Calculated properties

When RhAsTe (Pca2_1, orthorhombic) is calculated with r²SCAN (remark: doubtful: two programs disagree under PBEsol), the mean electron mass is 1.17 m_e.

When RhTi2 (I4/mmm, tetragonal) (biaxially strained by +1% in the (100) plane) is calculated with r²SCAN (remark: without LO-TO splitting), the top optical phonon is 343 cm-1.

We ran optPBE-vdW on RuBaF6 (R-3m, rhombohedral) (remark: without LO-TO splitting) and found that its top optical phonon is 581 cm-1.

When PbHgAg2Se2Te2 (Fmm2, orthorhombic) is calculated with vdW-DF3-opt1, the energy of formation is 0.0 eV/atom.

We ran PBEsol on PdLa2Si3 (Pmm2, orthorhombic) (biaxially strained by +2% in the (001) plane) and found that its density of states within about 0.2 eV of the Fermi level is 0.438 states/eV per atom, its energy relative to the unstrained cell is 8.437 meV/atom and its mean in-plane stress, positive in tension is 3.114 GPa.

When CoBiS (Pmn21) is calculated with PBEsol (remark: without LO-TO splitting), the top optical phonon is 345 cm-1.

When Ba4TeSe3 (R-3m, rhombohedral) is calculated with TASK, the hole mass (harmonic mean over directions) is 0.848 m_e.

We ran LDA on Ag2AsS3 (Imm2, orthorhombic) (biaxially strained by -3% in the (100) plane) (remark: doubtful) and found that its energy relative to the unstrained cell is 11.28 meV/atom.

We ran LDA on InVSbF6 (P3, trigonal) (biaxially strained by +2% in the (0001) plane) and found that its net moment is 0.3 μB/atom.

When C11b PdTi2 is calculated with PBEsol (remark: without LO-TO splitting), the top optical phonon is 316 cm-1.

When GaCsS2-mC16 is calculated with PBEsol (remark: without LO-TO splitting), the top optical phonon is 383 cm-1.

We ran r²SCAN on HgCd3Te4 (R3m, rhombohedral) (ε = +2.25% along [1-100], all other strain components zero) and found that its lowest optical phonon at the zone centre (negative if imaginary) is 20.19 cm⁻¹.